Calculated properties

compound & space group & case & method & remark & result \\
\hline
reaction CCCC* → 2 C2* on Sc/Si-terminated ScSi(010) (axes c < a < b) & - & - & harmonic transition-state theory on rev-vdW-DF2 & this method missed its lab check on barriers & lg(k_fwd/s⁻¹) at 200 °C 5.3; lg(k_fwd/s⁻¹) at 300 °C 6.5; lg(k_fwd/s⁻¹) at 400 °C 7.3; common logarithm of the rate constant of the back reaction in s⁻¹ per site, at 300 °C and unit coverages 2.8 \\
amorphous HfO2 with 6.7 F per nm² & - & F atom (bonded to H, and to Hf of the surface; donating an H bond to F) of intact adsorbed HF, coverage 0.84 per nm² & HSE06 ΔSCF on r2SCAN+rVV10 geometries & its lab check passed, but had no case like this; one small patch, and a learned potential made the glass; the surface is metastable, as it has a lower form; at best metastable, as a reacted form is lower; a bond of the surface opens & binding energy Eb of the fluorine 1s level with respect to the vacuum level of the surface without adsorbates (calibrated to one measured line) 692.89 eV \\
dizinc stannate & P4122 & Au_{i} defect & r2SCAN with HSE06 band edges & a lower state may be missing; the guest may have taken a host atom's site; spin-orbit coupling matters here, and is left out; less sure for a partly filled d or f shell; an unsure finite-size correction; the host's gap may be too narrow & transition level (4+/3+) above Ev 0.89 eV; transition level (4+/3+) below Ec 2.38 eV; transition level (3+/+) above Ev 0.97 eV; transition level (3+/+) below Ec 2.30 eV \\
gas-phase ion-pair formation e⁻ + As(NMe2)3 → As(NMe2)2⁻ + NMe2⁺ (rearranged) + e⁻ & - & - & B2GP-PLYP-D3(BJ)//ωB97X-D3(BJ) & not checked against measurements & 0 K thermochemical threshold energy 7.39 eV \\